Computed values

cubic CsZnCl3 in No. 221 was studied in r2SCAN+rVV10, where its magnetic moment equals 0.00 μB/atom.

Within rev-vdW-DF2, hexagonal ThOCl2 in No. 194 is found to have a magnetic moment of 0.00 μB/atom.

Within r2SCAN, tetragonal Th2Pt2Sn in No. 127 is found to have a magnetic moment of 0.00 μB/atom.

TlAlSi2Te6 in P312 was studied in HSEsol, where its magnetic moment equals 0.00 μB/atom.